First-principles data

YHfNbO₆ in No. 163 | SevenNet-0 (machine-learned potential) | incompressibility: 140 GPa
HfPdGe in No. 216 | PET-OMat-S (machine-learned potential) | incompressibility: 129 GPa
Co3SiAl2 in P4/mmm | HSE12 (remark: doubtful) | incompressibility: 147 GPa
LiSr₂BiO in No. 123 | SevenNet-0+D3(BJ) (machine-learned potential) | incompressibility: 49 GPa
TiCo₂Ni in No. 123 | MACE-MPA-0 (machine-learned potential) | incompressibility: 215 GPa
BeAl₂Te₄ in No. 82 | PET-OMat-S (machine-learned potential) | incompressibility: 34 GPa
Pb₃CdTe₄ in No. 47 | PBEsol | incompressibility: 46 GPa
Ag₂Bi₂O₂SSe in No. 99 | rVV10 | incompressibility: 76 GPa
ScBiSbInO₆ in No. 146 | PBEsol | incompressibility: 62 GPa
Fe₄AsP in No. 74 | PET-OMat-S (machine-learned potential) (remark: not the ground state) | incompressibility: 155 GPa
Ta3Cu in Cmmm | PET-OMAD-S (machine-learned potential) | incompressibility: 177 GPa
Ti₆TeSe₃ in No. 38 | rVV10 | incompressibility: 53 GPa
VSi₂I₆ in No. 12 | rVV10 | incompressibility: 21 GPa
Ni₄Ga₃Ge in No. 123 | r2SCAN | incompressibility: 169 GPa
KCsLi2S2 in P4mm | PBEsol | incompressibility: 22 GPa
CdCuSb₂ in No. 38 | PET-OMat-S (machine-learned potential) | incompressibility: 41 GPa
ScInN₂ in No. 141 | PBEsol | incompressibility: 194 GPa
Cu₈Co in No. 139 | PET-OMat-S (machine-learned potential) | incompressibility: 147 GPa
WNbCSi in No. 25 | PBEsol | incompressibility: 239 GPa
LiSiNO in No. 59 | MACE-MPA-0+D3(BJ) (machine-learned potential) | incompressibility: 176 GPa
CoRh₂Ir in No. 119 | PBEsol | incompressibility: 284 GPa
HgZnSi₂Bi₄ in No. 82 | PBEsol | incompressibility: 44 GPa
SrRu2GeAs in I4mm | PBEsol | incompressibility: 98 GPa
SrVNO2 in P4mm | PBEsol | incompressibility: 99 GPa